{"formula": "MgZnSe2", "sg": "P-4m2, tetragonal", "case": "O_i, ordered phase of the alloy", "xc": "HSE06", "remark": "a lower state may be missing; this method missed its lab check on levels", "emission width at 300 K (electron capture at charge +1) [eV]": 0.46}
{"formula": "Ta-substituted In2O3 (Ia-3, 1.56% of In atoms replaced, dopant density 4.8×10²⁰ cm⁻³)", "case": "r2SCAN cell dimensions of the dopant-free crystal, periodic neutral dopants on 6-coordinate sites with O ligands, local point group 2, spin-orbit effects excluded", "xc": "TASK on r2SCAN geometries", "remark": "the same calculation in HSE06 missed its lab check; another form is close in energy, and other methods may prefer it", "Fermi level above the valence band edge [eV]": 3.752, "rise of the absorption edge [eV]": 1.103, "optical effective mass of the electrons [m_e]": 0.401, "unscreened plasma energy [eV]": 1.81}
{"formula": "Y at the Mo(001)/TiN(001) coincidence interface", "case": "on the most loosely packed Mo site, 0.79 nm²/solute, 8:9 matched surface cells, rotated 45°, TiN strained by -0.7%/-0.7%", "xc": "r²SCAN", "remark": "not checked against measurements; an idealized interface, with no sites tried inside the TiN", "segregation energy from a substitutional site in bulk Mo (negative if bound) [eV]": -2.63}
{"formula": "β-Ga2O3", "sg": "C2/m, monoclinic", "case": "C_O–Ca_Ga pair, charge 0, spin 1/2, on the O site with 3 Ga at a mean 1.91 Å and the Ga site with 6 O at a mean 2.00 Å, about C1 symmetry, nucleus: Ga with 3 O at 1.84 to 1.87 Å and 1 C at 1.95 Å, 1.95 Å from the atom with the most spin", "xc": "PBEsol on HSE06 geometries", "quadrupole coupling eQVzz/h of ⁶⁹Ga [MHz]": -32.5, "net spin on the atom (in its Voronoi cell) [electrons]": 0.017}
{"formula": "wurtzite GaN", "sg": "P6_3mc, hexagonal", "case": "Mn_Ga–V_N pair, charge 0, spin 5/2, about Cs symmetry, nucleus: Ga with 4 N at 1.92 to 1.96 Å, 3.29 Å from the atom with the most spin, mean of 2 alike", "xc": "PBEsol on HSE06 geometries", "remark": "the isotropic part lacks core polarization", "isotropic ⁶⁹Ga hyperfine coupling a [MHz]": 13.2, "axial ⁶⁹Ga hyperfine coupling b (A∥ = a + 2b) [MHz]": 0.73}
{"formula": "HF2⁻ attack on a Sn(OH)3-OSn(OH)3 cluster representing SnO2 with Sn–O bond rupture in aqueous medium", "case": "6 additional explicit H₂O, etchant at 1 mol L⁻¹, path starting with binding of the new group at the metal center", "xc": "ωB97M-V/C-PCM//B3LYP-D4", "remark": "this method missed its lab check; includes the metal's uptake of water; the metal may hold too few waters; forms with a further bridge, which can be much lower, were left out", "Gibbs energy of the reactant complex relative to the separated reactants (25 °C) [kJ/mol]": -138.7, "Gibbs energy of the first transition state relative to the separated reactants (Sn-F forms and H transfer, 25 °C) [kJ/mol]": -90.9, "Gibbs energy of the first intermediate relative to the separated reactants (with the bond whole and a new group other than water on the metal, 25 °C) [kJ/mol]": -152.8, "Gibbs energy of the second transition state relative to the separated reactants (Sn-F forms, 25 °C) [kJ/mol]": -116.7, "Gibbs energy of the second intermediate relative to the separated reactants (with the bond whole and a new group other than water on the metal, 25 °C) [kJ/mol]": -188.3, "Gibbs energy of the third transition state relative to the separated reactants (H transfer, 25 °C) [kJ/mol]": -119.7}
{"formula": "dehydrated amorphous SiO2 with strained, exposed Si sites and 1.4 free OH/nm²", "case": "N atom (bonded to H, C and Si, and to Si of the surface) of intact adsorbed SiH2(NHtBu)2, adsorption density 0.69 nm⁻²", "xc": "r2SCAN ΔSCF on r2SCAN+rVV10 geometries", "remark": "its lab check passed, but had no case like this; one small patch, and a learned potential made the glass; the surface is metastable, as it has a lower form", "core-level N 1s binding energy (from the vacuum level of the adsorbate-free surface, calibrated to one measured line) [eV]": 405.97}
{"formula": "NbF2I3 + HI → NbFI4 + HF (gas-phase protonolysis)", "xc": "CCSD(T)//ωB97X-D3(BJ)", "remark": "the same calculation in ωB97M-V missed its lab check on transition metals' reaction enthalpies", "reaction enthalpy at 298 K [kJ/mol]": 28.4}
{"formula": "free-standing (100) slab of tetragonal (P42/nmc) Hf0.5Zr0.5O2 with 8 cation layers", "case": "indices defined for lattice constants 3.6, 3.6, 5.2 Å, hafnium and zirconium occupying alternate planes, double-sided adsorption with 1 HF per side in a 37 Å² cell", "xc": "one-shot HSE06 on r2SCAN+rVV10 orbitals and geometries", "remark": "not checked against measurements; it may have no barrier to the lower form; only metastable", "surface energy (mean of both faces, relative to the crystal and free HF at 0 K) [J/m²]": 0.36, "energy relative to the bulk monoclinic (P21/c) phase and free HF at 0 K [meV per cation]": 231.1}
{"formula": "HfO2(-111) (monoclinic, hydroxylated, 2.3 terminal OH nm⁻² + 2.3 bridging OH nm⁻²)", "case": "N atom (in C6H17HfN3; bonded to 2 C and Hf, and to Hf of the surface; N-C 1.48 Å, N-Hf 2.18 Å, N-surface Hf 2.39 Å) of the adsorbed product of the step O-Hf(NMe2)3* + O → O-Hf(NMe2)2(NMeCH2)* + OH (earlier: Hf(NMe2)4 binds at O-H and loses NMe2 as HNMe2), adsorption density 0.76 nm⁻²", "xc": "HSE06 ΔSCF on r2SCAN+rVV10 geometries", "remark": "its lab check passed, but had no case like this; the product may have lower forms", "core-level N 1s binding energy (from the vacuum level of the adsorbate-free surface, calibrated to one measured line) [eV]": 403.32}
{"formula": "hexagonal BN", "case": "Mg_B–N_B pair, at the measured lattice, charge +2, spin 1/2, about C1 symmetry, nucleus: N with 3 B at 1.44 to 1.46 Å, 2.41 Å from the atom with the most spin", "xc": "PBEsol on HSE06 geometries", "isotropic ¹⁴N hyperfine coupling a [MHz]": 5.55, "axial ¹⁴N hyperfine coupling b (A∥ = a + 2b) [MHz]": 2.79, "quadrupole coupling eQVzz/h of ¹⁴N [MHz]": 0.32, "net spin on the atom (in its Voronoi cell) [electrons]": 0.048}
{"formula": "Si-N cleavage reaction in silicon nitride wet etching by aqueous HF2⁻ (model cluster Si(OH)3-NH2)", "case": "1 extra explicit H2O, etchant concentration 1 mol/L, stepwise via adduct", "xc": "B3LYP-D4/C-PCM", "remark": "this method missed its lab check; with so few waters the barrier may be far off; ωB97M-V's Si-N barriers are far below those from measured etch rates", "Gibbs energy rise at 25 °C (between the two points that set ωB97M-V's barrier) [kJ/mol]": 60.1}
{"formula": "ligand redistribution MoH(O)2Br(g) + AlH3(g) → MoH2(O)2(g) + AlH2Br(g)", "xc": "ωB97M-V//ωB97X-D3(BJ)", "Eckart tunneling factor at the highest transition state (100 °C)": 1, "Eckart tunneling factor at the highest transition state (200 °C)": 1, "Eckart tunneling factor at the highest transition state (300 °C)": 1, "Eckart tunneling factor at the highest transition state (400 °C)": 1}
{"formula": "uncovered (110) face of molybdenum", "case": "band of the bend of CH bonded to two C and Ru (mixed with the bend of CH bonded to two C and two Mo; the 6th highest in wavenumber of 6 such; 4 modes per cell) at the reacting site after the step RuCp2 → Ru(C5H5)* + C5H5*, 1.1 nm² supercell", "xc": "r2SCAN+rVV10", "remark": "such values missed their lab check in r2SCAN+rVV10; the product may have lower forms", "harmonic wavenumber (intensity-weighted mean) [cm-1]": 784, "harmonic wavenumber with D in place of H [cm-1]": 592}
{"formula": "uncovered (0001) face of ruthenium", "case": "band of the symmetric C-H stretch of CH3 bonded to three Ru (one mode per cell) at the reacting site after the step InMe3 → InMe2* + Me*, 1.0 nm² supercell", "xc": "r2SCAN+rVV10", "remark": "the product may have lower forms", "mean length of the stretching bonds [Å]": 1.117, "Cartesian force constant between the bond's two atoms (along the bond) [eV/Å²]": 24.6}
{"formula": "elementary step SiH4* + F* ⟶ SiH3* + HF* on F-precovered Rh(111) at 11.9 F per nm²", "case": "1.01 nm² surface supercell", "xc": "r2SCAN+rVV10//rev-vdW-DF2", "remark": "the same calculation in rev-vdW-DF2 missed its lab check on clean surfaces' barriers; an adsorbed state may be short-lived; a lower path, on which other bonds change too, may exist; the slab's lower magnetic state isn't used", "reverse activation barrier from the separately adsorbed products [eV]": 2.39}
{"formula": "amorphous In-Ga-Zn oxide (In:Ga:Zn = 4:2:3)", "case": "O atom (neighbours Ga at 1.86 Å (which has 4 O), In at 2.18 Å (6 O), In at 2.18 Å (6 O)), defect-free, quenched sample 5, 1 eV broadening, energy scale calibrated to ZnO's measured peak", "xc": "r2SCAN with half a core hole", "remark": "not checked against measurements; a learned potential made the glass", "peak cross-section of the O K-edge absorption (1st of 3 peaks) [Mb]": 1.04, "peak cross-section of the O K-edge absorption (2nd of 3 peaks) [Mb]": 1.00, "peak cross-section of the O K-edge absorption (3rd of 3 peaks) [Mb]": 0.97}
{"formula": "AuSn", "sg": "P6_3/mmc, hexagonal", "case": "NiAs-type phase, under pure shear stress on (0001) along [2-1-10]", "xc": "r²SCAN", "remark": "past the first instability in r2SCAN", "lowest phonon frequency (over a small supercell's wavevectors without the translations, negative if imaginary, at 17.5% shear strain) [THz]": -0.34, "lowest phonon frequency (over a small supercell's wavevectors without the translations, negative if imaginary, at 21% shear strain) [THz]": -0.92}
{"formula": "Ge(GeH3)3-H germanium model cluster with its Ge-H bond oxidized by H2O2 + HCl in aqueous solution", "case": "3 additional explicit water molecules, 1 M preassociated etchant, single-step oxidation", "xc": "r2SCAN-D4/SMD//B3LYP-D4", "remark": "this method missed its lab check; ωB97M-V's barriers for Ge and SiGe are far above those from measured etch rates", "Gibbs energy barrier at 25 °C (largest rise from the reactants or any minimum reached first) [kJ/mol]": 73.0, "log10 of the Eyring rate per bond in s⁻¹ (25 °C, 1 mol/L of preassociated etchant)": 0.0}
{"formula": "an extra Ca atom in amorphous Ta3N5", "case": "Fermi level at mid-gap", "xc": "r2SCAN+rVV10 on r2SCAN geometries", "remark": "not checked against measurements; a learned potential made the glass", "most stable charge state [e]": 2}
{"formula": "gas-phase silylation Hf(N(CH3)2)3Cp + SiH4 → Hf(N(CH3)2)2(SiH3)Cp + HN(CH3)2", "xc": "transition-state theory with Eckart tunneling on PBE0-D3(BJ)//ωB97X-D3(BJ)", "remark": "not checked against measurements", "log10 of the rate constant in cm³ molecule⁻¹ s⁻¹ (100 °C, high-pressure limit)": -28.6, "log10 of the rate constant in cm³ molecule⁻¹ s⁻¹ (200 °C, high-pressure limit)": -25.4, "log10 of the rate constant in cm³ molecule⁻¹ s⁻¹ (300 °C, high-pressure limit)": -23.3, "log10 of the rate constant in cm³ molecule⁻¹ s⁻¹ (400 °C, high-pressure limit)": -21.9}
{"formula": "the reaction Si2Cl6* → SiCl2SiCl3* + Cl* on Si-terminated CoSi2(111) precovered with 5.4 Co per nm²", "case": "1.12 nm² cell", "xc": "RPBE//rev-vdW-DF2", "remark": "the saddle is mainly another motion than the bond's breaking", "energy of the transition state relative to the gas-phase reactant [eV]": 0.57}
{"formula": "amorphous indium gallium oxide with an atomic In:Ga ratio of 1:5", "case": "O atom (neighbours Ga at 1.81 Å (which has 4 O), Ga at 1.92 Å (3 O), In at 2.12 Å (5 O); 2.17 Å from the defect) at an O vacancy (charge 0; the missing O was bonded to 4 Ga; nearest metals Ga at 1.3 Å, Ga at 1.6 Å, Ga at 2.3 Å, Ga at 2.3 Å and Ga at 3.4 Å), 1 eV line broadening, absolute energy scale set by the measured peak of ZnO", "xc": "r2SCAN with half a core hole", "remark": "such values missed their lab check; a learned potential made the glass", "onset of the O K-edge absorption (where the cross-section reaches 0.25 Mb) [eV]": 531.71, "centroid of the O K-edge absorption (over 528 to 548 eV) [eV]": 538.66, "peak energy of the O K-edge absorption (1st of 2 peaks) [eV]": 535.2, "peak energy of the O K-edge absorption (2nd of 2 peaks) [eV]": 537.4}
{"formula": "initially bare Si(111), with adatoms and rest atoms (2×2), after adsorbing 11.7 Br per nm²", "case": "removal of one surface atom as SiBr3(g), 1.53 nm² cell", "xc": "rev-vdW-DF2//r2SCAN+rVV10", "remark": "not checked against measurements; a rebuilt layer, which a real surface needn't reach; an upper bound; this coverage is unstable against its neighbours, or a lower structure was missed", "removal energy (at the easiest site found, with any ligands taken from the surface) [eV]": 1.21}